Computed values

RPBE//r2SCAN+rVV10 run on (2×1) Si(100) with one hydrogen atom chemisorbed on each atom of the surface dimers, etch step (*Si)2(*SiH)SiH + HCl(g) → (*Si)2SiHCl + *SiH2 (HCl breaking the Si-Si dimer bond; biaxially strained by -2%), 1.14 nm² supercell (remark: r2SCAN+rVV10 missed its lab check on barriers) finished: reaction barrier measured from the adsorbed initial state = 1.55 eV, transition-state energy relative to the separated reactants = 1.62 eV, reverse barrier height = 1.97 eV, overall energy barrier (largest rise from any state to a later one) = 1.62 eV